{"formula": "SnSi2Ge3", "sg": "P3m1", "xc": "PBEsol", "shear modulus (Hill average) [GPa]": 43.16, "Young's modulus (Hill average) [GPa]": 107.0, "elastic constant C11 [GPa]": 128.9, "elastic constant C12 [GPa]": 40.67, "elastic constant C13 [GPa]": 33.14, "elastic constant C33 [GPa]": 145.9}
{"formula": "monoclinic BaCl2F2Mg", "sg": "Cm", "case": "Se-for-Cl substitution (site 2 of 4), 1 in 8", "xc": "PBE", "calculated widest gap near the Fermi level [eV]": 3.450, "calculated gap between filled and empty levels [eV]": 0.599}
{"formula": "tetragonal As2GeMg", "sg": "I-42d", "xc": "SevenNet-0 (machine-learned potential)", "volume [Å³ per atom]": 25.5}
{"formula": "LiOH", "sg": "P4/nmm", "case": "sheet, 1 layer", "xc": "r2SCAN+D3(BJ)", "cleavage energy [J/m²]": 0.42}
{"formula": "tetragonal C2HfZr", "sg": "P4/mmm", "case": "(110) surface, 9.3 Å film", "xc": "PBEsol", "work function [eV]": 4.10}
{"formula": "AgIn", "sg": "C2/m", "case": "(100) surface, 12.0 Å film", "xc": "PBE", "surface energy [J/m²]": 0.43}
{"formula": "hexagonal CMoSTi", "sg": "P-6m2", "case": "(11-20) surface, 6.4 Å film", "xc": "PBE", "mean distance to the nearest neighbour [Å]": 2.130, "distance between the film's outermost nuclei [Å]": 7.670, "shortest distance between two atoms [Å]": 1.964}
{"formula": "Al2NP", "sg": "R3m", "xc": "PET-OMat-S (machine-learned potential)", "formation energy [eV per atom]": -0.70}
{"formula": "tetragonal AlNbRu2", "sg": "P4/mmm", "case": "(110) surface, 8.8 Å film", "xc": "PBE", "density of states within about 0.2 eV of the Fermi level [states/eV per atom]": 0.570}
{"formula": "δ′-NNb", "case": "(10-10) surface, 7.7 Å film", "xc": "CHGNet 0.3.0 (machine-learned potential)", "surface energy [J/m²]": 0.77}
{"formula": "tetragonal AgRh", "sg": "P4/mmm", "xc": "PBEsol", "density of states within about 0.4 eV of the Fermi level [states/eV per atom]": 1.290, "spin polarisation near the Fermi level [%]": -21.68, "largest spin moment on one atom [μB]": 0.572, "Drude plasma energy (mean over directions) [eV]": 6.476, "Drude plasma energy (in the basal plane) [eV]": 6.970, "Drude plasma energy (along c) [eV]": 5.356}
{"formula": "monoclinic ReSe4W", "sg": "Cm", "xc": "PET-OMat-S (machine-learned potential)", "remark": "doubtful: it includes the strain energy of another functional's geometry", "formation energy [eV per atom]": -0.32}
{"formula": "tetragonal AlAs4Ga4P", "sg": "I-4m2", "case": "(100) surface, 6.0 Å film", "xc": "MACE-MPA-0 (machine-learned potential)", "surface energy [J/m²]": 0.61}
{"formula": "CoNiSi4", "sg": "P4/nmm", "xc": "LDA", "formation energy [eV per atom]": -0.48}
{"formula": "monoclinic BiSb5Te9", "sg": "Cm", "case": "2D sheet, 1 layer", "xc": "PBE+D3(BJ)", "electron effective mass [electron masses]": 0.10}
{"formula": "W", "sg": "Im-3m", "xc": "AM05", "density of states at the Fermi level [states/eV per atom]": 0.427, "mean Fermi velocity [10⁵ m/s]": 8.083}
{"formula": "rhombohedral AlLaO3", "sg": "R-3c", "case": "(11-20) surface, 5.4 Å film", "xc": "PBE+D3", "ionization energy [eV]": 5.82}
{"formula": "tetragonal CuN2TlZr", "sg": "P-4m2", "case": "neutral Zr self-interstitial, 40-atom cell", "xc": "PBEsol", "largest shift of a host atom [Å]": 0.818}
{"formula": "orthorhombic NbO8TaV2", "sg": "C222", "xc": "PBEsol", "magnetic moment [μB per atom]": 0.31}
{"formula": "monoclinic GaIn2Se3", "sg": "Cm", "case": "2D sheet, 1 layer", "xc": "LDA", "remark": "doubtful: it includes the strain energy of another functional's geometry", "formation energy [eV per atom]": -0.46}
{"formula": "trigonal AuCu3Sn4", "sg": "P-3m1", "case": "(10-10) surface, 7.4 Å film", "xc": "PBE", "density of states within about 0.2 eV of the Fermi level [states/eV per atom]": 0.553}
{"formula": "tetragonal O3PbTi", "case": "Ag-for-Pb substitution, 16.7% Ag", "xc": "PBE", "lattice constant a [Å]": 3.807, "lattice constant c [Å]": 4.790, "mean distance from the doped site to its 4 nearest neighbours [Å]": 2.594, "change in volume per atom [%]": -1.216}
{"formula": "trigonal PtS2", "sg": "P-3m1", "case": "2D sheet, 1 layer", "xc": "PBE+D3(BJ)", "mean distance to the nearest neighbour [Å]": 2.392, "height between the outermost atoms [Å]": 2.484, "lattice constant a [Å]": 3.541}
{"formula": "CdI2-type HfSe2", "case": "2D sheet, 5 layers", "xc": "PBE+D3(BJ)", "cleavage energy [J/m²]": 0.49}
{"formula": "Sb2SeSI2", "sg": "Pmc21", "xc": "PBE+D3", "hole mass (harmonic mean over directions) [m_e]": 0.600, "energy of mixing from SbSeI and SbSI in the Pnma structure [meV/atom]": 4.435}
{"formula": "rhombohedral PbSSnTe", "sg": "R3m", "case": "neutral missing Te atom, 28-atom cell", "xc": "HSE06", "remark": "doubtful", "net spin moment of the cell [μB]": 0.000}
{"formula": "trigonal Ge4Si3Sn", "sg": "P3m1", "case": "Bi-for-Sn substitution, 1 in 4", "xc": "r2SCAN", "density of states within about 0.4 eV of the Fermi level [states/eV per atom]": 0.129}
{"formula": "Ge3N4", "sg": "I-43d", "case": "neutral Ge interstitial, 28-atom cell, Ge-rich", "xc": "revPBE", "remark": "doubtful: it includes the strain energy of another functional's geometry", "formation energy [eV]": 8.15}
{"formula": "rhombohedral Al2CS", "sg": "R3m", "case": "Br-for-S substitution, 1 in 7", "xc": "HSE06", "calculated widest gap near the Fermi level [eV]": 1.496, "calculated gap between filled and empty levels [eV]": 0.000}
{"formula": "wurtzite InN", "sg": "P63mc", "case": "(10-10) surface, 6.1 Å film", "xc": "HSE06", "electron affinity [eV]": 4.25, "lab value": "InN (P63mc): electron affinity 5.8 eV (approximate)"}
{"formula": "tetragonal CO2Ti2", "sg": "I-4m2", "xc": "optB88-vdW", "electron effective mass [electron masses]": 0.72}
{"formula": "trigonal Co2Cu", "sg": "P-3m1", "xc": "r2SCAN", "density of states within about 0.4 eV of the Fermi level [states/eV per atom]": 0.657, "spin polarisation near the Fermi level [%]": -59.34, "largest spin moment on one atom [μB]": 1.898}